Simulation summary

At the r²SCAN level, heavily doped GaAs (F-43m) with 3.12% substitution of As by Sb ([Sb] = 6.9×10²⁰ cm⁻³) (periodic neutral impurities, r2SCAN lattice of the undoped host, spin-orbit coupling neglected) (remark: not checked against measurements) shows an energy of the L-point electron valley measured from the conduction-band edge, without doping of 0.409 eV and a Δ(EL − Ec) of the L conduction valley on doping of -0.011 eV.

At the HSE06 on r²SCAN geometries level, mode I cleavage on (101̄0) in LiNbO₃ (space group R3c) (LiNbO₃-type structure, cleaved across a 1.13 Å interplanar gap, O-terminated on both faces) (remark: not checked against measurements; a lower magnetic state may have been missed; a lower structure may be missing; may depend on the slab's thickness) shows a relaxed work of separation W_sep in the 1×1 surface cell (both surfaces combined) of 2.06 J/m^2.

At the r²SCAN level, missing O atom with F added, near the boundary of amorphous Hf₀.₅Zr₀.₅O₂ on amorphous SiO₂ (in the amorphous Hf₀.₅Zr₀.₅O₂, 0.3 Å away from interface 1) (remark: one site in one model; includes a wider rearrangement of the stack; its depth differs with its charge; not checked against measurements) shows an Eb (positive if bound) vs. interstitial F 4.8 Å into amorphous SiO₂, EF at the conduction band minimum of amorphous Hf₀.₅Zr₀.₅O₂ of 2.04 eV.

According to HSE06-D3(BJ)//r²SCAN+rVV10 with a CCSD(T) cluster correction, the etch step (*O)2SiF2 + Cl(g) → (*O)SiClF2 + *O• (Cl• breaking the Si-O back bond, from the Si side) on a-SiO₂ with 4.1 F/nm² (Si site with initial d(Si–F) = 1.56, 1.58 Å and d(Si–O) = 1.60, 1.61 Å, 1.45 nm² supercell) (remark: this method missed its lab check on barriers; a lower path may exist; one patch of a glass that a learned potential made; one site of one small amorphous model; semilocal DFT tends to lower or remove radicals' barriers; the surface is metastable, as it has a lower form; without the halogen atom's spin-orbit coupling) has a relative energy of the transition state, with the separated reactants as zero of 2.06 eV.

At the r²SCAN level, Mo on Cd's site in zinc-blende CdTe (space group F-43m) (net spin 2 μB at charge +2 and 3 μB at charge +1) (remark: such barriers missed their lab check, and real ones can be far lower) shows an electron capture barrier from Marcus theory (initial charge state +2) of 0.20 eV and an activation barrier for capture of a hole at charge +1, Marcus model of 0.00 eV.

At the PBEsol on r²SCAN+rVV10 geometries level, a short-circuited Au(001)/PbZr₀.₅Ti₀.₅O₃(001)/Au(001) capacitor with a tetragonal P4mm film (16 cation planes thick, ending in (Zr,Ti)O2 below and PbO above, ordered alloy, fcc Au strained to fit the film, abrupt single-domain model, polarized toward the top interface) (remark: the same calculation in HSE06 missed its lab check; sensitive to the k-mesh) shows an electron SBH at the interface on the tail side of the polarization vector of 1.72 eV, an n-type SBH (polarization into the interface) of 0.74 eV, a φBp at the interface where P points from the electrode into the film of 0.69 eV and a hole barrier Φh at the interface with positive bound polarization charge of 1.67 eV.

According to r²SCAN, O migration by the interstitial mechanism in V2N (space group P-31m) (at the highest saddle for diffusion within the (001) plane, O next to 4 V) has a q_Bader(O) of -1.23 e and an O Bader volume of 9.1 Å^3.

According to r²SCAN-D4/SMD//B3LYP-D4 with 12 explicit outer waters, the aqueous-phase conversion of [GeCl(H₂O)₂]⁺ to [GeCl(OH)(H₂O)] with release of H⁺ (remark: the same calculation in ωB97M-V/SMD missed its lab check; the method's mean absolute error on like measurements is 2.6 log units) has a pKa (25 °C) of 0.1.

At the HSE06 ΔSCF on r²SCAN+rVV10 geometries level, an O atom (bonded to C, and to Ga of the surface) of intact adsorbed W(CO)6 on bare, unpassivated (101̄0) GaN (coverage = 1.01/nm2) (remark: its lab check passed, but had no case like this; at best metastable, as a reacted form is lower) shows an O 1s core ionization energy (relative to the vacuum level of the surface with no adsorbate, calibrated using one experimental peak) of 536.83 eV.

According to LDA on r²SCAN+rVV10 geometries, a free-standing (111) film of 5 cation layers cut from non-polar orthorhombic (Pbcn) Hf0.5Zr0.5O2 (indexed on a 4.9 × 5.7 × 5.2 Å cell, Hf and Zr in alternate planes, with 1 HF taken up on each face per 48 Å² cell) (remark: not checked against measurements) has a relative energy of the parent bulk polymorph, referenced to bulk monoclinic P21/c of 194.4 meV per cation.

At the rev-vdW-DF2 level, Ir(C2H4)2Cp adsorbed on Ir(211) precovered with 7.7 CO per nm² (1.82 nm² cell) (remark: this method missed its lab check on clean surfaces) shows a formation energy (against Ir(C2H4)2Cp(g)) of -1.72 eV.

At the transition-state theory on r²SCAN+rVV10 level, one HCl molecule in amorphous GeSe2 (at one cell's bottleneck, centred 2.19 Å from the nearest atom of the undisturbed glass, closest contact H to Se 2.04 Å) (remark: not checked against measurements; a learned potential made the glass; uncertain by an order of magnitude or more; a real film may be far more permeable) shows a log₁₀[P/(mol m⁻¹ s⁻¹ Pa⁻¹)] (that cell, dilute gas, 200 °C) of -18.9 and a log₁₀[P/(mol m⁻¹ s⁻¹ Pa⁻¹)] (that cell, dilute gas, 400 °C) of -17.8.

At the RPBE on rescaled r²SCAN geometries level, interstitial He (Heᵢ) diffusion in TiAlN₂ (space group I4₁/amd) (remark: not checked against measurements) shows a [001] migration barrier ΔE_mig without zero-point vibrational energy (ZPVE) of 0.23 eV and an Em along [001] (incl. r2SCAN ZPE) of 0.19 eV.

According to BEEF-vdW on rev-vdW-DF2 geometries, an ordered monolayer of the phosphonic acid C18H39O3P (R-PO(OH)2 → RPO3H* + H*, R = octadecyl, H* on a surface anion) on bare AlN(10-10) (remark: not checked against measurements; a small difference, which magnifies errors; at one density or more, protons moved, so the layer isn't quite the equation's product) has a reaction energy per additional molecule as coverage goes from 2.59 to 3.24 nm⁻² (negative if favourable) of -7.2 eV.

According to r²SCAN ΔSCF on r²SCAN+rVV10 geometries, a C atom (in a molecule with no bond to the surface; bonded to 3 H and C; one of 6 alike) of intact adsorbed Mo(NtBu)2(NMe2)2 on β-Si₃N₄(0001) surface with 6.0 NH₂ and 6.0 NH groups per nm² (coverage = 0.67/nm2) (remark: not checked against measurements) has a core-level C 1s binding-energy shift (relative to C bonded to 3 H and C in gaseous Mo(NtBu)2(NMe2)2) of -0.43 eV, an initial-state part of the C 1s shift (relative to C bonded to 3 H and C in gaseous Mo(NtBu)2(NMe2)2) of 0.18 eV and a final-state (screening) part of the C 1s shift (relative to C bonded to 3 H and C in gaseous Mo(NtBu)2(NMe2)2) of -0.61 eV.

According to r²SCAN+rVV10, the reaction Hf* + F* + CH4(g) → Hf(CH3)* + HF(g) at a top Hf atom (originally bonded to 6 F) on HfF₄(1̄11) surface (lateral cell area of 1.78 nm²) (remark: not checked against measurements) has a reaction energy of the ligand's uptake of 2.43 eV.

At the PW6B95-D3(BJ)//ωB97X-D3(BJ) level, the reactant-side complex (gas-phase protolysis, Nb(NH₂)₂Cl₃ + NH₃ → Nb(NH₂)₃Cl₂ + HCl) (singlet state) (remark: not checked against measurements) shows an enthalpy minus the summed enthalpies of the isolated reactants, all at 298 K of -90.6 kJ mol⁻¹.

At the RPBE//rev-vdW-DF2 level, SiH₃N(C(CH₃)(NCH(CH₃)₂))(CH(CH₃)₂)* dissociation to H* + SiH₂N(C(CH₃)(NCH(CH₃)₂))(CH(CH₃)₂)* over the nickel-terminated (100) facet of δ-Ni₂Si (lattice constants b < a < c) (remark: a lower, chelated state may have been missed; it probably has a faster way to split; the top lies below the separated reactants or products) shows an energy barrier for the surface reaction from the adsorbed initial state of -0.10 eV.

At the RPBE//rev-vdW-DF2 level, the reaction Ta(CH3O)2(NH3)* → Ta(CH3O)2(NH2)* + H* on N-terminated ε-TaN(10-11) shows an energy barrier for the surface reaction from the adsorbed initial state of 0.73 eV.

According to HSE, O-site F in amorphous In-Ga mixed oxide ([In]:[Ga] = 2:1) (remark: a learned potential made the glass; not checked against measurements; the sites that gave a value needn't be typical; some of the neutral vacancies are shallow in r2SCAN, and may ionise in a larger cell) has a standard deviation over sites of the Fermi level, counted upwards from the conduction band minimum, at which the ion takes two electrons and parts into a neutral O vacancy and a distant ion (charge +1) of 0.14 eV.

At the DD-r²SCAN level, Au on Si's site in 3C-SiC (space group F-43m) (in its lowest form at each charge) (remark: the spin is unsure; not checked against measurements) shows a V_rel (q = 0) of 8.8 Å^3, a strain derivative of the formation energy in charge state 0 under tensile biaxial strain in the (001) plane of -174 meV/% and a slope of defect formation energy vs. axial tensile strain, uniaxial stress in the [110] direction, q = 0 of -92 meV/%.

According to HSE06 on r²SCAN geometries, interstitial helium atom at a pure-edge Lomer dislocation in Ge (space group Fd3̄m) (Burgers vector 1/2⟨110⟩, line along ⟨110⟩, glide plane (001), core structure: 5/7 ring, one defect per 16.1 Å of line) (remark: not checked against measurements; an electronic state is unsure; the crystal between the cell's cores is strongly sheared) has a lowest-formation-energy charge state in the dislocation core, EF − EV = 12% of Eg of 0.00 e and an equilibrium charge state q in the bulk for EF = E_VBM + 12% of Eg of 0.00 e.

According to PBE0-D3(BJ)//ωB97X-D3(BJ), the metathesis reaction HfHCl₃ + BH₃ → HfH₂Cl₂ + BH₂Cl in the gas phase (remark: not checked against measurements) has a heat of reaction ΔH at 298 K of 109.1 kJ mol⁻¹.

According to r²SCAN+rVV10, a vacuum-separated ZrO₂ (001) slab containing 6 cation planes and constructed from the antipolar orthorhombic structure (space group Pbca) (bare surfaces, (hkl) referred to 10.1 × 5.3 × 5.1 Å, 1 La-for-Zr substitution and 1 H interstitial per 53 Å² cell, dopants in the outermost cation layer) (remark: not checked against measurements; includes a lasting rearrangement of the host) has a mean effective co-ordination number of lanthanum of 5.1, an average La–ligand distance in the first coordination shell of 2.424 angstrom, an average Bader charge of La of 2.20 e, a nearest La–H separation of 2.73 angstrom and a mean bond-vector change far from the dopant atoms of 0.01 angstrom.

According to PBEsol on HSE06 geometries, the Y-vacancy pair (Y_Hf–Va_O) in ferroelectric orthorhombic HfO₂ (charge 0, spin 1/2, on the O site with 3 Hf at a mean 2.10 Å, about C1 symmetry, nucleus: O with 3 Hf at 2.02 to 2.21 Å, 4.02 Å from the atom with the most spin) (remark: the electron may be partly the host's own) has an isotropic part of the ¹⁷O hyperfine tensor of -7.41 MHz, a ¹⁷O anisotropic HFCC A_aniso (A∥ = A_iso + 2A_aniso) of -1.85 MHz, an electric quadrupole interaction constant eQV_zz/h of O-17 of 1.56 MHz and a net unpaired spin inside the atomic Voronoi polyhedron of 0.036 electrons.

At the r²SCAN level, a Ga atom (bonded to 4 O; 3.89 Å from the defect) at two interstitial H from a split H2 (charge 0; as one H on metal and a hydroxyl; the metals nearest to either H are Zn at 1.7 Å, In at 2.1 Å, Zn at 2.5 Å, Zn at 2.5 Å and In at 2.7 Å) in amorphous InGaZnO₄ cooled from the melt at 270 K/ps (remark: not checked against measurements; a learned potential made the glass; with the core hole its sign may differ) shows an initial-state Ga 1s binding energy relative to the average for gallium in the defect-free film of 0.12 eV and an initial-state Ga 1s core-level binding energy shift relative to the same atom in the defect-free structure of -0.03 eV.

According to RPBE//r²SCAN+rVV10, the etch reaction SnF4(s) + 3 H2O(g) → SnF(OH)3(g) + 3 HF(g) of SnF₄ (bulk) (space group I4/mmm) (remark: only r2SCAN+rVV10 has a lab check's verdict) has an overall reaction energy per removed atom of 1.11 eV.

At the r²SCAN level, interstitial F (Fᵢ) diffusion in Os (space group P6₃/mmc) (F at the maximum of the energy profile for [001] diffusion, neighboring 6 Os) shows a minimum F-Os distance of 2.15 angstrom, a F offset from the nearest ideal Os position of 1.92 angstrom and a F jump distance of 0.85 angstrom.

At the r²SCAN level, Ca migration by the vacancy mechanism in MoSi2 (space group I4/mmm) (on Si's site, paired with a vacancy of Si) (remark: not checked against measurements; activation energies built on it missed their lab check) shows a migration barrier within the (001) plane of 1.32 eV, an upper-bound activation energy for migration in three dimensions of 2.28 eV and a highest transition-state energy among the impurity hops, referenced to the ground-state impurity–vacancy complex of 0.45 eV.

According to GGA-PBEsol, the band of the symmetric C-H stretch of CH2 bonded to C and Ru (mixed with the antisymmetric C-H stretch of CH3 bonded to C; 2 modes per cell) at the reacting site after the step Ru(dmbd)(CO)3 → Ru(dmbd)(CO)2* + CO* (dmbd = 2,3-dimethylbutadiene) on uncovered (110) face of molybdenum (lateral cell size 1.1 nm²) (remark: such values missed their lab check in r2SCAN+rVV10; the product may have lower forms) has a mean harmonic wavenumber weighted by IR intensity of 3031 cm^-1.

At the r²SCAN level, S diffusion along the coincidence interface of Ru(0001) with Si-terminated 3C-SiC(111) (4:3 heterointerface supercell, azimuthal angle 30°, misfit strain of 1.4% and 1.4% accommodated in SiC) (remark: this method missed its lab check; an idealized interface) shows an energy barrier for migration along [21̄1̄0] of the pair formed by S on a Ru site and a Ru vacancy of 1.56 eV, an energy barrier for migration along [011̄0] of the pair formed by S on a Ru site and a Ru vacancy of 1.56 eV, a migration energy of the S interstitial or interstitialcy along [21̄1̄0] of 0.81 eV and a migration energy of the S interstitial or interstitialcy along [011̄0] of 0.81 eV.

At the PBEsol on HSE06 geometries level, the Hf-O pair (Hf_Al–Oᵢ) in sapphire (Al₂O₃) (charge 0, spin 1/2, about C1 symmetry, nucleus: Al with 6 O at 1.84 to 2.00 Å, 1.84 Å from the atom with the most spin) (remark: this charge is never the stable one) shows a ²⁷Al CQ of 4.20 MHz and a net unpaired spin inside the atomic Voronoi polyhedron of -0.004 electrons.